Computed values

Within r2SCAN meta-GGA, Zn<sub>3</sub>Zr (space group Pmmn) is found to have a mean Bader atomic volume of zirconium of 15.8 Å^3 and a mean Bader atomic volume of zinc of 16.4 Å^3. Within r2SCAN+rVV10, AuNaI<sub>6</sub> (space group P-1) is found to have a mean Bader atomic volume of sodium of 10.8 Å^3, a mean Bader atomic volume of gold of 23.4 Å^3 and a mean Bader atomic volume of iodine of 45.2 Å^3.